HSE predicts that Hf-site Y in free-standing 1T-HfS2 single layer (remark: depends on the cell's size; not checked against measurements) has a formation energy when neutral (from hcp Y and hcp Hf) of 0.91 eV.

detailed balance with unit sticking on r2SCAN+rVV10//rev-vdW-DF2 gives NH3 on the Al-terminated (110) surface of Al3Ti (remark: the same calculation in rev-vdW-DF2 missed its lab check on binding energies) a log10 of the thermal desorption rate constant k_des in s⁻¹ at 200 °C of 5.9, a log10 of the thermal desorption rate constant k_des in s⁻¹ at 300 °C of 7.4 and a log10 of the thermal desorption rate constant k_des in s⁻¹ at 400 °C of 8.5.

RPBE//rev-vdW-DF2 gives the reaction CH2NH* → CHNH* + H* on Si-terminated ZrSi2(021) (axes c < a < b) (remark: not checked against measurements) an energy of reaction with all species adsorbed separately of -0.08 eV.

PBEsol on r2SCAN+rVV10 geometries gives a free-standing (110) film of 6 cation layers cut from tetragonal (P42/nmc) ZrO2 (indexed on a 3.6 × 3.6 × 5.2 Å cell, with 1 NH3 taken up on each face per 26 Å² cell) (remark: not checked against measurements; it may have no barrier to the lower form; only metastable) a surface energy per unit area (mean of both faces, relative to the crystal and free NH3 at 0 K) of 1.15 J/m^2, an E − E_ref (ref.: bulk monoclinic P21/c with isolated NH3 at 0 K) of 396.2 meV per cation and an adsorption energy per NH3 relative to the bare film (negative if favorable) of -1.107 eV.

RPBE on rescaled r2SCAN geometries predicts that one additional H atom incorporated in an amorphous Mo2C matrix (in one cell, at the highest saddle of the easiest endless path, with nearby atoms Mo 1.75, Mo 1.80, Mo 1.81 Å away, without zero-point energy) (remark: not checked against measurements; for H in metallic glasses such barriers are mostly above the measured ones; a learned potential made the glass) has an activation energy of permeability (per atom, from H2 gas) of 0.82 eV and an activation energy for diffusion of 0.79 eV.

scalar-relativistic r2SCAN predicts that a neutral Ga atom interacting with a neutral Sb atom in vacuum (lowest electronic state found, head-on collision, by centre-of-mass energy) (remark: not checked against measurements) has a closest-approach distance at 1 eV of 1.950 Å, a closest-approach distance at 3 eV of 1.823 Å, a closest-approach distance at 10 eV of 1.615 Å, a closest-approach distance at 30 eV of 1.379 Å, a closest-approach distance at 100 eV of 1.112 Å and a closest-approach distance at 300 eV of 0.886 Å.

transition-state theory on rev-vdW-DF2//r2SCAN+rVV10 predicts that the etch step (*Ge)2(*GeH)SiF + HF(g) → (*Ge)2SiF2 + *GeH2 (HF breaking the Si-Ge dimer bond) on Si0.5Ge0.5(100)-(2×1), with one H on each dimer atom (at a site where one Si atom starts bonded to F at 1.61, Ge at 2.38, Ge at 2.39, Ge at 2.45 Å, 1.22 nm² cell) (remark: r2SCAN+rVV10 missed its lab check on barriers; one random arrangement of the alloy) has a log10(rate/s⁻¹) per free site, from the gas at 1 Torr and 25 °C of -12.9, a log10(rate/s⁻¹) per free site, from the gas at 1 Torr and 250 °C of -6.0, a log10(rate/s⁻¹) per free site, from the gas at 1 Torr and 600 °C of -2.2, a log10 of the rate constant (s⁻¹) from the adsorbed state at 25 °C of -7.4 and a log10 of the rate constant (s⁻¹) from the adsorbed state at 250 °C of 1.0.

scalar-relativistic r2SCAN predicts that an isolated pair of neutral O and Rb atoms (lowest electronic state found, positive if the Rb end is positive) has a dipole at 0.45 Å internuclear separation of -0.30 D, a dipole at 0.5 Å internuclear separation of 0.16 D, a dipole at 0.6 Å internuclear separation of 0.55 D, a dipole at 0.7 Å internuclear separation of 0.54 D, a dipole at 0.8 Å internuclear separation of 0.60 D and a dipole at 0.9 Å internuclear separation of 0.90 D.

r2SCAN+rVV10//rev-vdW-DF2 predicts that the reaction CH2NH* → CHNH* + H* on Co/Si-terminated CoSi(100) (remark: the same calculation in rev-vdW-DF2 missed its lab check; the slab's lower magnetic state isn't used) has an activation energy (Ea) relative to the adsorbed reactant state of 0.84 eV and a transition-state energy relative to the gas-phase reactant of -1.41 eV.

BEEF-vdW on rev-vdW-DF2 geometries gives an ordered monolayer of the phosphonic acid C18H39O3P (R-PO(OH)2 → RPO3* + H2, R = octadecyl) on bare (111)-oriented copper surface (4.55 molecules per nm², 1 per cell) (remark: this kind of calculation missed its lab check; such changes were mostly too negative) a work function shift ΔΦ on coating of -0.92 eV.

PBE0-D3(BJ)//ωB97X-D3(BJ) gives the electron-induced loss of a singly charged oxygen cation from gas-phase TaO2I leaving neutral TaOI and 2 free electrons (remark: not checked against measurements; a ground state's spin is unsure) a thermochemical onset at 0 K of 20.65 eV.

HSE06 on r2SCAN geometries gives an In atom (bonded to 6 O; 3.52 Å from the defect) at an O vacancy (charge 0; the missing O was bonded to 3 In; nearest metals In at 1.9 Å, In at 2.0 Å, In at 2.3 Å, In at 3.5 Å and In at 3.8 Å) in In-Ga-Zn oxide (amorphous, 10:1:1 metal atomic ratio) (remark: such values missed their lab check, which had only other elements; a learned potential made the glass; it may ionize in a larger cell) a ¹¹⁵In quadrupolar coupling constant C_Q of -68 MHz.